DFT results

KLiSiF6 (#131) by DFT-r2SCAN => volume per atom 12.4 Å³/atom
PdGa (#198) by DFT-r2SCAN => net spin moment 0.00 μ_B/atom
PtB (platinum monoboride) (#194) by DFT-PBE => net spin moment 0.00 μ_B/atom
cerussite (PbCO3) (Pnma) by DFT-r2SCAN => ρ_calc 6.58 g/cm³, energy above the convex hull of competing phases -75 meV/atom, cohesive energy of the solid 5.28 eV atom⁻¹ [measured: density = 6.6 g/cm³ (cerussite, specific gravity), cohesive energy = 2358.3 kJ/mol (standard enthalpy of atomisation at 298 K)]
CaAuPb (#216), (100) facet by DFT-r2SCAN => surface energy γ 0.77 J m-2
GaAs with 40% GaP, doped with 10^18.7 cm⁻³ Be, grown at 850 °C with anion share 0.7 by VASP (PBEsol) (remark: in holes, at the solubility limit) => log10 of the maximum achievable doping in cm⁻³ 20.57
type-B CoSi2/Si interface at a doping concentration of 3 × 10²⁰ cm⁻³ by PBEsol interface lineup with HSE06 bulk band edges including spin-orbit coupling => electron Schottky barrier 0.670 eV
PrScPt (I4/mmm), interstitial H by DFT-r2SCAN (remark: 4f moments left out) => binding energy of an extra hydrogen atom to the host lattice 0.85 eV, partial atomic volume of a single added H atom 0.1 Å3, change in the cell's net magnetic moment due to a single hydrogen interstitial 0.92 Bohr magnetons